First-principles data

## LaFe4Cu3O12 (Im-3), neutral Cu vacancy, 40-atom cell, from the pure elements
r2SCAN results
remark: doubtful
formation enthalpy: 2.79 eV

## In<sub>3</sub>PtSc<sub>4</sub> (P4/mmm, No. 123)
PBEsol results
DOS near E<sub>F</sub> (about ±0.4 eV): 0.837 states/eV per atom

## PtS<sub>3</sub>SeSn (Cm, No. 8), 2D sheet, 3-layer slab
HSE06+D3(BJ) results
remark: doubtful
CBM depth below vacuum: 4.88 eV

## RuPd7 (Fm-3m), neutral Pd vacancy (next to 12 Pd), 32-atom cell, Ru-rich
r2SCAN results
formation enthalpy: 1.21 eV